compound	space group	system	method	remark	result
hexagonal lanthanum sesquioxide	P-3m1	complex of a Hf substitutional on La and an O self-interstitial (Hf_La–O_i), charge 0, spin 1/2, about Cs symmetry, nucleus: O with 1 O at 2.13 Å and 5 La at 2.42 to 2.97 Å, with the most spin	r²SCAN on HSE06 geometries	this charge is never the stable one; in a test radical the isotropic part was over 25% off the all-electron value	isotropic ¹⁷O hyperfine coupling a -118 MHz; axial ¹⁷O hyperfine coupling b (A∥ = a + 2b) -73.3 MHz
protolytic elimination of HCl from WO2(NH2)Cl + NH3 to form WO2(NH2)2 in the gas phase	-	-	PW6B95-D3(BJ)//ωB97X-D3(BJ)	the same calculation in ωB97M-V missed its lab check on activation energies	activation enthalpy at 298 K (from separated reactants, singlet path) 57.8 kJ/mol